We ran optB88-vdW//rev-vdW-DF2 on the decomposition of chemisorbed or physisorbed CH3CHCH to surface-bound CH2CHCH and H on Ni/Si-terminated NiSi(111) (remark: not checked against measurements) and found that its reaction energy for separately adsorbed reactants and products is 0.13 eV.

We ran r²SCAN+rVV10 on a free-standing (110) slab of tetragonal (P42/nmc) HfO2 with 8 cation layers (planes indexed using lattice constants 3.6, 3.6, 5.2 Å, after adsorption of 2 H2O on each face of the 26 Å² cell) (remark: not checked against measurements; it may have no barrier to the lower form; only metastable) and found that its average cation Bader charge in cation layer 1 from the surface (averaged over both surfaces) is 2.70 e, its average cation Bader charge in cation layer 2 from the surface (averaged over both surfaces) is 2.66 e, its average cation Bader charge in cation layer 3 from the surface (averaged over both surfaces) is 2.67 e and its average cation Bader charge in cation layer 4 from the surface (averaged over both surfaces) is 2.67 e.

When CCN adsorbed on the Ir(211) surface is calculated with rev-vdW-DF2, the net Bader charge of the adsorbate is -0.65 e, the work-function difference between the surface with and without the adsorbate, one adsorbate per 1.09 nm² is 0.07 eV and the top harmonic vibrational frequency of the adsorbed species is 1850 cm⁻¹.

When the reaction [C5H14NSi]* + Hf(OtBu)4 → OtBu* + [C5H14NSi]Hf(OtBu)3* (Hf(OtBu)4 = tetrakis(tert-butoxo)hafnium) at a full inhibitor layer of (dimethylamino)trimethylsilane (bound by SiMe3(NMe2) → SiC5H14N* + ½ H2; 2.0 per nm²) on clean W(110) surface (surface cell area 1.48 nm², p = 10 Pa) is calculated with transition-state theory on rev-vdW-DF2//r²SCAN+rVV10 (remark: not checked against measurements; from a constrained structure, not a true saddle; the final products' energy is unknown; with estimated vibrations), the log10 of the site-normalized net reaction rate in s⁻¹ at 150 °C, with competing channels neglected is -35.8, the log10 of the site-normalized net reaction rate in s⁻¹ at 250 °C, with competing channels neglected is -30.4 and the log10 of the site-normalized net reaction rate in s⁻¹ at 350 °C, with competing channels neglected is -26.7.

We ran HSE06 on r²SCAN+rVV10 geometries on an unsupported 4-cation-layer (010) slab cleaved from ferroelectric o-Hf0.5Zr0.5O2 (Pca21) ([001] polar axis, Hf and Zr on alternating atomic planes, H2O adsorbed on both surfaces at 2 per 27 Å² each) (remark: this method missed its lab check; sensitive to the arrangement of H; the k-mesh can miss a band edge) and found that its IE from the bulk valence band edge (two-face mean) is 7.79 eV.

We ran GGA-PBEsol on the 8-formula-unit SrTiO3 perovskite supercell with 1 Na substituted for Sr and 1 F for O (most stable of the configurations tested, unstressed, monoclinic Cm) (remark: not checked against measurements) and found that its lowest zone-centre optical mode frequency (40-atom cell, LO–TO splitting neglected) is 47 cm⁻¹ and its highest optic-mode wavenumber at the Brillouin-zone centre (cell of 40 atoms, LO–TO splitting omitted) is 825 cm⁻¹.

When a stack of 5 WS2 monolayers arranged as AbA BaB AcA CbC BcB (anion positions in capital letters, lowest atomic plane first) is calculated with rev-vdW-DF2 with spin-orbit coupling (remark: not checked against measurements), the E_C − E_vac,top at 0.53 of the Γ→K path is -4.462 eV, the proportion of the conduction-band-edge state localised in layer 1 from the bottom is 10 %, the proportion of the conduction-band-edge state localised in layer 2 from the bottom is 47 %, the proportion of the conduction-band-edge state localised in layer 3 from the bottom is 30 %, the proportion of the conduction-band-edge state localised in layer 4 from the bottom is 11 % and the proportion of the conduction-band-edge state localised in layer 5 from the bottom is 2 %.

We ran vdW-DF2 on the enol tautomer of acetylacetone adsorbed on bare Pd(111) (undissociated, 0.95 molecules/nm²) (remark: the same calculation in r2SCAN+rVV10 missed its lab check) and found that its adsorption energy (negative if bound) is -0.68 eV.